Calculated properties

hybrid DFT (HSE06) predicts that Au2O6S in Pc has a calculated band gap of 2.63 eV.
DFT (r2SCAN) gives ZnGaAl6 in P4/mmm a free-carrier plasma energy without interband screening of 11.27 eV, a minimum unscreened ħω_p over polarizations of 11.19 eV, an energy of the lowest plasmon mode of 15.41 eV, a localised surface plasmon Q factor (−ε_1/ε_2) for 633 nm light of 1.4, a solar absorptance α_s (opaque) of 10 % and a light transmittance τ_v of a 10 nm layer of 7 %.
r2SCAN+U predicts that FeSO4 in Pnma has an electron effective mass along a of 17 mₑ and a m_e*[001] of 43 mₑ.
DFT (r2SCAN) gives KMnO4 (potassium manganate(VII)) in Pnma an electron effective mass along a of 5.3 mₑ, a b-axis electron effective mass of 9.2 mₑ and a m_e*[001] of 9.9 mₑ.
DFT (r2SCAN) predicts that RhCa2Ge2 in C2/m has an incompressibility of 68 GPa.
DFT (r2SCAN) predicts that ScZr9O20 in P1 has a Sc 3d partial density of states at the Fermi level per eV per Sc atom of 0.027, a Zr 4d partial density of states at the Fermi level per eV per Zr atom of 0.027 and an O 2p partial density of states at the Fermi level per eV per O atom of 0.34.
hybrid DFT (HSE06) gives Ti2Te3 in R-3 a calculated band gap of 0.00 eV.
DFT (r2SCAN) gives Zn6Pt5Pd in P2/m a shortest Pt–Zn bond length of 2.64 Å and a shortest Pd–Zn bond length of 2.66 Å.
DFT (r2SCAN) predicts that TaZr3C2N2 in R-3m has an ε″ (interband, 0.5 eV) of 79, an ε″ (interband, 0.75 eV) of 26, an ε″ (interband, 1 eV) of 10, an ε″ (interband, 1.25 eV) of 5.0, an ε″ (interband, 1.5 eV) of 2.8 and an ε″ (interband, 2 eV) of 2.3.
DFT (r2SCAN) gives GaInMgSc in Pmmm an incompressibility of 69 GPa.
DFT (r2SCAN) gives InPdY in Pnma a calculated band gap of 0.00 eV.
DFT (r2SCAN) gives IrPd2In4 in I4/mmm a CIE L* of 72, an a* value of 0.00, a b* (CIELAB color) of -2 and a C* (CIELAB color) of 2.
r2SCAN+rVV10 predicts that ScZnRbSe3 in Cmcm has a m*_h,a of 0.23 mₑ, a c-axis hole mass m_h,c of 1.2 mₑ and a hole effective mass along the b axis of 4.2 mₑ.
r2SCAN+rVV10 gives AuY8Te4Se3 in R-3m a shortest Y–Au bond length of 2.82 Å, a shortest Y–Se bond length of 2.89 Å and a shortest Y–Te bond length of 3.08 Å.
DFT (r2SCAN) predicts that Pt5IrFe6 in Immm has a net magnetization of 0.00 μB/atom.
r2SCAN+rVV10 predicts that K3CeBi2S6 in C2/m has a shortest Bi–S bond length of 2.85 Å, a shortest Ce–S bond length of 2.87 Å and a shortest K–S bond length of 3.16 Å.
DFT (r2SCAN) predicts that Au2Pd3Zr in Cmmm has a per-atom electron population of the occupied Zr(4d) states of 2.8, a mean energy of the filled zirconium 4d states measured from the Fermi level of -3.41 eV, a per-atom electron population of the occupied Pd(4d) states of 9.3, a mean energy of the filled palladium 4d states measured from the Fermi level of -3.06 eV, a per-atom electron population of the occupied Au(5d) states of 9.6 and a mean energy of the filled gold 5d states measured from the Fermi level of -4.72 eV.
DFT (r2SCAN) gives HfNi4Ga in F-43m an incompressibility of 196 GPa.
DFT (r2SCAN) predicts that Sn3Co2Se3 in R-3 has a Se 4p-band center vs. VBM (occupied states) of -3.74 eV.
r2SCAN+rVV10 gives Cu2TiCs2Po4 in C222 a mean atoms-in-molecules (AIM) basin volume for Cs of 37.8 Å^3, a mean atoms-in-molecules (AIM) basin volume for Ti of 12.9 Å^3, a mean atoms-in-molecules (AIM) basin volume for Cu of 18.1 Å^3 and a mean atoms-in-molecules (AIM) basin volume for Po of 45.4 Å^3.
r2SCAN+U gives Hg2MnF8 in C2/m an electron DOS effective mass of 4.4 mₑ, an electron effective density of states (Nc) at 300 K of 2.3e+20 cm^-3, an energy of the next same-spin conduction band above the lowest conduction band of 0.01 eV, a spin splitting between the conduction band edges of 0.36 eV, a hole effective mass of 2.6 mₑ and a density-of-states mass m_d* for holes of 10 mₑ.
DFT (r2SCAN) predicts that Ti2MnPt in P4/mmm has a net magnetization of 0.22 μB/atom.
r2SCAN+rVV10 gives C16H4F8S4 in P21/c a shortest C–H bond length of 1.08 Å, a shortest C–F bond length of 1.33 Å, a nearest-neighbour C–C distance of 1.34 Å and a shortest C–S bond length of 1.73 Å.
DFT (r2SCAN) gives YCsSiO4 in P21/m a splitting of the top two valence bands of 0.04 eV.